## Ge–Bi pair (neutral atoms, isolated), state: lowest found, energy reference: free atoms
scalar-relativistic Hartree-Fock results
remark: not checked against measurements
interaction energy (0.35 Å apart): 9182.4 eV
interaction energy (0.4 Å apart): 6348.6 eV
interaction energy (0.45 Å apart): 4495.0 eV
interaction energy (0.5 Å apart): 3208.8 eV
interaction energy (0.6 Å apart): 1712.0 eV
interaction energy (0.7 Å apart): 989.4 eV

## 4H-SiC (P63mc) with N on 1.56% of the Si sites (7.6×10²⁰ cm⁻³), periodic array of neutral dopants, site beside 4 C (quasi-cubic), at the undoped r2SCAN lattice, site symmetry m, no spin-orbit coupling
r2SCAN results
remark: not checked against measurements; another form is close in energy, and other methods may prefer it
shift on doping of the lowest level into which the conduction band edge splits (majority spin): -0.109 eV
spectral weight of the lowest level into which the conduction band edge splits (majority spin): 22 %
shift on doping of the second-lowest level into which the conduction band edge splits (majority spin): 0.040 eV
spectral weight of the second-lowest level into which the conduction band edge splits (majority spin): 64 %
shift on doping of the third-lowest level into which the conduction band edge splits (majority spin): 0.130 eV
spectral weight of the third-lowest level into which the conduction band edge splits (majority spin): 8 %

## HfO2 [P42/nmc], C on O's site
r2SCAN with HSE06 band edges results
remark: an unsure finite-size correction; such peaks were too low in GaN
emission peak if radiative (hole capture at charge +5): 1.21 eV

## bare TiN(100) slab, full inhibitor layer of trimethylamine (bound by NMe3 → C3H8N* + ½ H2), 1.78 nm² supercell, coverage of 2.8 molecules/nm²
r2SCAN+rVV10 results
remark: its electronic state is in doubt; this layer may not form
diameter of the widest opening once the most weakly held molecule is removed: 5.2 Å
fraction of the surface covered by the molecules' van der Waals spheres: 0.78
diameter of the widest opening: 2.3 Å
mean height of the molecules' top atoms above the surface: 4.0 Å

## Si–O bond cleavage in SiH(OSiH3)2–OSiH3 (HSQ cluster model) by HF in aqueous solution, associative pathway, 3 additional explicit waters, etchant concentration 1 mol/L
ωB97M-V/C-PCM//B3LYP-D4 results
remark: this method missed its lab check; in ωB97M-V/SMD it lies below a neighboring minimum, so is no barrier from that side
Gibbs energy of the second transition state relative to the separated reactants (H transfer, 25 °C): 52.7 kJ/mol

## polar orthorhombic Hf0.5Zr0.5O2 (space group 29) with cation-site Ga at 6.25% and compensating O vacancies on 1.56% of the O sublattice, (111) film, -1% biaxial strain, one Hf15Zr15Ga2O63 SQS, lowest-barrier unconstrained switching path found, 32 f.u.
r2SCAN+rVV10 results
volume per cation site (at the transition state): 33.42 Å³
computed band gap (at the transition state): 4.01 eV

## amorphous Si3N4 surface with 4.3 NH2 nm⁻² and 4.3 NH nm⁻², reaction N-H* + TiCl4 → N-TiCl3* + HCl at a full inhibitor layer of acetic acid (bound by AcOH + NH2* → C2H3O2* + NH3; 4.3 per nm²), A = 1.16 nm² per cell
r2SCAN+rVV10 results
remark: not checked against measurements; its edge-sharing tetrahedra may be unusually reactive; one patch of a glass that a learned potential made; the slab has a lower form
transition-state energy (relative to the separated reactants): 0.24 eV
activation barrier (from the adsorbed state): 1.33 eV
reaction energy (from the separated reactants to the adsorbed products): -0.14 eV
reaction energy (from the separated reactants to the separated products): 0.04 eV

## CH3NCH2* dissociation to CH3NCH* + H* on the Al3Sc(111) surface exposing both Al and Sc
harmonic transition-state theory on optB88-vdW//rev-vdW-DF2 results
remark: the same calculation in rev-vdW-DF2 missed its lab check on barriers
log10 of the forward rate constant in s⁻¹ (200 °C): 7.5
log10 of the forward rate constant in s⁻¹ (300 °C): 8.5
log10 of the forward rate constant in s⁻¹ (400 °C): 9.2
log10 of the backward rate constant in s⁻¹ (300 °C, per site at unit coverages): 8.1
log10 of the reaction probability per collision from the gas (300 °C): 0.0

## SiC [F-43m], slip by 1/2[1-10] on (111), in the shuffle set, with 2×10²⁰ free electrons per cm³
LDA on r2SCAN geometries results
remark: not checked against measurements
unstable stacking fault energy (also relaxed sideways): 3451 mJ/m²

## α-quartz GeO2 [P3121], Mg on Ge's site, with the pure elements as reservoirs
r2SCAN with HSE06 band edges + a polaron self-interaction correction results
remark: not checked against measurements
formation energy with Fermi level in mid gap: 2.08 eV
most stable charge with Fermi level in mid gap: -1 e

## trisilylamine adsorbed on bare Si(100), with buckled dimers (p(2×2)), adsorbed as the whole molecule, 0.85 per square nanometre
RPBE-D3//r2SCAN+rVV10 results
remark: the same calculation in r2SCAN+rVV10 missed its lab check; at best metastable, as a reacted form is lower in r2SCAN+rVV10
adsorption energy (negative if bound): -0.75 eV

## MFM capacitor at V = 0 (film: Pca21 Hf0.5Zr0.5O2 (001), both electrodes: TiN (111) with Ti termination), 8 cation planes thick, ordered alloy, rock-salt TiN strained to fit the film, abrupt single-domain model, polarization counted from cubic fluorite, with Ti in place of all the outermost cations at its top interface, at the top electrode
PBEsol with a finer k-mesh on r2SCAN+rVV10 geometries results
remark: the same calculation in r2SCAN+rVV10 missed its lab check; sensitive to spin; includes any change in the interface's bonding
change in the electron barrier on polarization switching (pointing away from the electrode minus toward it): 0.53 eV

## gas-phase reaction Cu(hfac)(NMe3) → Cu(hfac) + NMe3, hfac: hexafluoroacetylacetonato
a collision-limit estimate on ωB97M-V//PBE0-D3(BJ) results
remark: not checked against measurements
log10 of an upper bound on the high-pressure rate constant in s⁻¹ (200 °C): 2.7
log10 of an upper bound on the high-pressure rate constant in s⁻¹ (300 °C): 5.5
log10 of an upper bound on the high-pressure rate constant in s⁻¹ (400 °C): 7.4

## cyclo[C(O)CH2CHCHCHCH2CH2CH]* on Cu(111)
RPBE//rev-vdW-DF2 results
remark: the same calculation in rev-vdW-DF2 missed its lab check
formation energy (against H2O(g), CH4(g) and H2(g)): 11.89 eV

## the gas-phase reaction GeCl3(NHiPr) → GeCl3(NH2) + propene
r2SCAN-D4//PBE0-D3(BJ) results
remark: not checked against measurements
activation enthalpy at 298 K (one step): 254.1 kJ/mol

## wurtzite AlN with Sc on 16.7% of the cation sites, (0001) film at +1% biaxial strain, one quasi-random Al40Sc8N48 cell, single domain
LDA results
remark: not checked against measurements
elastic constant C11: 334 GPa
elastic constant C12: 143 GPa
elastic constant C13: 129 GPa
elastic constant C33: 240 GPa
elastic constant C44: 112 GPa

## amorphous indium gallium zinc oxide with an atomic ratio of In:Ga:Zn = 3:1:2, O atom (bonded to 1 In, 1 Ga and 2 Zn; 3.91 Å from the defect) at an O vacancy (charge +2; the missing O was bonded to 2 In and 1 Zn; nearest metals Zn at 2.0 Å, In at 2.3 Å, In at 2.6 Å, Ga at 3.2 Å and Zn at 3.3 Å)
r2SCAN results
remark: such values missed their lab check; a learned potential made the glass
quadrupole coupling C_Q of ¹⁷O: 2.61 MHz
field-gradient asymmetry η: 0.61

## amorphous In-Ga oxide (In:Ga = 1:2), O atom (bonded to 2 In and 1 Ga; 3.82 Å from the defect) at interstitial H (charge -1; as a hydroxyl; nearest metals In at 2.6 Å, In at 2.7 Å, Ga at 2.9 Å, Ga at 3.0 Å and Ga at 3.2 Å)
HSE06 on r2SCAN geometries results
remark: such values missed their lab check; a learned potential made the glass; metals trap two of the electrons, and in HSE06 such forms are almost never as stable as charge +1; includes a lasting rearrangement of the glass
quadrupole coupling C_Q of ¹⁷O: 5.20 MHz

## a-GaZnO (Ga:Zn = 1:2), Ga atom (bonded to 4 O; 3.66 Å from the defect) at interstitial H (charge -1; as H on metal; nearest metals Zn at 1.7 Å, Zn at 1.7 Å, Zn at 2.6 Å, Ga at 2.6 Å and Zn at 3.4 Å)
HSE06 on r2SCAN geometries results
remark: such values missed their lab check; a learned potential made the glass; usually not the lowest form at this charge
quadrupole coupling C_Q of ⁷¹Ga: 29.9 MHz

## GaAl7N8 [Cm], H on N's site, an ordered alloy, on the 4b site with 3 Al + 1 Ga neighbours at a mean 1.90 Å
r2SCAN results
remark: this charge state isn't settled
Bader charge of the H atom (defect charge -2): -1.02 e

## amorphous SiO2 surface with an OH density of 4.1 nm⁻², reaction O-H* + HfCl4 → O-HfCl3* + HCl at a full inhibitor layer of butylphosphonic acid (bound by BuPO3H2 + OH* → PC4H10O3* + H2O; 3.4 per nm²), less one molecule per cell,, A = 1.45 nm² per cell
r2SCAN+rVV10 results
remark: one patch of a glass that a learned potential made; the slab has a lower form
Bader charge of the reacting O atom at the transition state: -1.53 e
Bader charge of the reacting H atom at the transition state: 0.41 e
Bader charge of the reacting Hf atom at the transition state: 2.58 e
Bader charge of the reacting Cl atom at the transition state: -0.41 e

## amorphous TiO2 with 4.1 OH per nm², HfCl4 adsorbed on a full inhibitor layer of (dimethylamino)trimethylsilane (bound by SiMe3(NMe2) + H* → SiC3H9* + C2H7N; 3.4 per nm²), 1.46 nm² cell
optB88-vdW//r2SCAN+rVV10 results
remark: not checked against measurements; it binds more strongly between the inhibitors; one patch of a glass that a learned potential made
molecular adsorption energy (negative if bound): -0.60 eV

## pristine W(110), reaction Hf(MeCp)2Me(OMe) → C14H19HfO* + H* (by C-H scission; Hf(MeCp)2Me(OMe) = methoxo(methyl)bis(methylcyclopentadienyl)hafnium) at a full inhibitor layer of pyridine (bound by pyridine → C5H4N* + ½ H2; 4.7 per nm²), A = 1.48 nm², P = 10 Pa
transition-state theory on optB88-vdW//r2SCAN+rVV10 results
remark: not checked against measurements; a product has no bond to the surface, and might desorb; the inhibitors move aside, over an unknown barrier; with estimated vibrations
log10 of the net rate per site in s⁻¹, ignoring competing reactions (150 °C): -23.8
log10 of the net rate per site in s⁻¹, ignoring competing reactions (250 °C): -20.1
log10 of the net rate per site in s⁻¹, ignoring competing reactions (350 °C): -17.5

## Si in place of one Mo atom 4.6 Å below the Mo/Si-terminated tetragonal MoSi2(110) surface
rev-vdW-DF2 results
remark: this method missed its lab check on pure metals
substitution energy (Si taken from solid Si, Mo returned to solid Mo): 4.41 eV

## BH3 on the bare CoSi2(111) surface, terminated by a complete Si-Co-Si trilayer, adsorbed as the whole molecule, 0.91 per square nanometre
RPBE results
shortest bond from adsorbate H to surface Co: 1.62 Å

## gas-phase dissociative ionization e⁻ + Mo(C2Me2)(CO)4 → Mo(C2Me2)(CO)3 + CO⁺ + 2 e⁻, C2Me2: 2-butyne
r2SCAN-D4//ωB97X-D3(BJ) results
remark: not checked against measurements
thermochemical threshold energy at 0 K: 15.61 eV

## amorphous In-Ga-Zn oxide (In:Ga:Zn = 1:1:2), O atom (bonded to 2 In and 2 Zn; 2.55 Å from the defect) at an O vacancy holding one H (charge -1; as H on metal; the missing O was bonded to 3 In and 1 Zn; nearest metals Zn at 1.9 Å, In at 2.2 Å, In at 2.6 Å, In at 3.1 Å and Zn at 3.7 Å)
LAK on r2SCAN geometries results
remark: such values missed their lab check; a learned potential made the glass; metals trap two of the electrons, and in HSE06 such forms are almost never as stable as charge +1; includes a lasting rearrangement of the glass
quadrupole coupling C_Q of ¹⁷O: 1.54 MHz

## Co–Ag pair (neutral atoms, isolated), state: lowest found, energy reference: free atoms
scalar-relativistic r2SCAN results
remark: not checked against measurements
interaction energy (0.3 Å apart): 8082.3 eV
interaction energy (0.35 Å apart): 5431.9 eV
interaction energy (0.4 Å apart): 3773.8 eV
interaction energy (0.45 Å apart): 2710.6 eV
interaction energy (0.5 Å apart): 1989.0 eV
interaction energy (0.6 Å apart): 1045.8 eV

## gaseous NbF4Cl, name: chlorotetrafluoroniobium
ωB97M-V//ωB97X-D3(BJ) results
Nb 4d share of the extra electron's orbital in the relaxed anion: 67 %
F 2p share of the extra electron's orbital in the relaxed anion: 15 %
Cl 3p share of the extra electron's orbital in the relaxed anion: 8 %
share of the extra electron's orbital in the relaxed anion that lies outside the free atoms' occupied shells: 9 %
root-mean-square radius of the extra electron's orbital in the relaxed anion: 1.4 Å

## gaseous Mo(CO)5(PMe3), name: pentacarbonyl(trimethylphosphine)molybdenum
ωB97M-V//ωB97X-D3(BJ) results
remark: not checked against measurements
vertical ionization energy: 7.50 eV

## monoclinic zirconium dioxide, Zr-site Pb
HSE06 results
remark: this charge state isn't settled
distance from the Pb atom to its nearest neighbour, O (charge +2): 2.08 Å
displacement of the Pb atom from the lattice site (charge +2): 0.22 Å
distance from the Pb atom to its nearest neighbour, O (charge 0): 2.11 Å
displacement of the Pb atom from the lattice site (charge 0): 0.04 Å
distance from the Pb atom to its nearest neighbour, O (charge -2): 2.26 Å
displacement of the Pb atom from the lattice site (charge -2): 0.11 Å

## native cobalt oxide, modelled as wurtzite CoO(0001) with 5.7 bridging OH/nm², reaction HfCl4 → HfCl3* + Cl* at a full inhibitor layer of butanethiol (bound by BuSH + OH* → C4H9S* + H2O; 5.7 per nm²), less one molecule per cell,, A = 1.40 nm², P = 10 Pa
transition-state theory on HSE06-D3(BJ)//r2SCAN+rVV10 results
remark: not checked against measurements; from a constrained structure, not a true saddle; in the adsorbed product the ligand only bridges to the surface; other bonds change too; the top may be a constrained point on the way into the layer; with estimated vibrations
log10 of the net rate per site in s⁻¹, ignoring competing reactions (150 °C): -7.5
log10 of the net rate per site in s⁻¹, ignoring competing reactions (250 °C): -5.9
log10 of the net rate per site in s⁻¹, ignoring competing reactions (350 °C): -5.0